formula	symmetry	system	functional	remark	result
rock salt cadmium sulfide	-	Se replacing Cd, site fraction 1/27	r2SCAN meta-GGA	-	ΔE_sub 2.77 eV
FeCo4Ni8	C2/m	(100) surface, 7.8 Å film	HSE06 hybrid DFT	-	magnetic moment per atom 1.39 μB per atom
tetragonal Au6CuIn2	P42/mnm, no. 136	(001)-oriented surface, thickness t = 6.0 Å	optB88-vdW	doubtful: it includes the strain energy of another functional's geometry	surface energy 1.01 J m⁻²
monoclinic ScSbO4	P21/c, no. 14	(001)-oriented surface, thickness t = 10.5 Å	r2SCAN meta-GGA	-	computed band gap 2.70 eV
tetragonal LaScRhSi2	I-4m2, no. 119	(100)-oriented surface, thickness t = 4.2 Å	MACE-MPA-0 (machine-learned potential)	-	surface energy 1.13 J m⁻²
tetragonal Pt3Ga	I4/mcm, no. 140	(101)-oriented surface, thickness t = 6.7 Å	rev-vdW-DF2	-	density of states within about 0.2 eV of the Fermi energy 0.886 states/eV per atom
Ru3Ir	P63/mmc	(10-10) surface, 9.3 Å film	vdW-DF3-opt1	-	computed band gap 0.00 eV
Hf3NbAl2C2	P3m1	(11-20) surface, 8.0 Å film	MACE-MPA-0 (machine-learned potential)	-	surface energy 2.08 J m⁻²
W2SnS4Se2	-	two-dimensional structure	DFT (PBEsol)	-	unit cell dimension a 3.306 Å; length of lattice vector b 17.83 Å; geometric thickness (center to center of the outermost atoms) 3.452 Å
monoclinic Pb5CdS6	C2/m, no. 12	(010)-oriented surface, thickness t = 12.3 Å	HSE06 hybrid DFT	-	computed band gap 1.93 eV
HCuOF	P21/c	neutral F vacancy, 32-atom cell	DFT-LDA	doubtful: the run may have ended in a false, metastable or unconverged electronic or spin state	total spin moment per cell 0.000 μ_B; largest atomic spin magnetic moment 0.000 μ_B
VMo2	-	thin (010)-oriented layer, slab thickness ca. 11 Å, Miller indices {110} in the underlying cubic lattice, Cr substitution at the outermost V positions	DFT-LDA	-	density of states within about 0.2 eV of the Fermi energy 0.845 states/eV per atom
ScZrSe	-	(101) film, about 10 Å thick (on the ordered crystal's own axes), with Y for the outermost Sc	vdW-DF2	-	vacuum work function 2.77 eV
monoclinic Ga2SSeTe	Cm, no. 8	-	DFT-LDA	-	m_h* (harmonic average over directions) 0.656 m0
δ-gallium selenide	P63mc, no. 186	Al replacing Se (site 3 of 4), site fraction 1/24	r²SCAN+D3(BJ)-ATM	doubtful: the moment doesn't fit the electron count, so bands are partly filled on this k-mesh	total spin moment per cell 0.750 μ_B; largest atomic spin magnetic moment 0.111 μ_B
tetragonal Pt2Au	I4/mmm, no. 139	(110)-oriented surface, thickness t = 9.9 Å	r2SCAN meta-GGA	-	surface energy 1.72 J m⁻²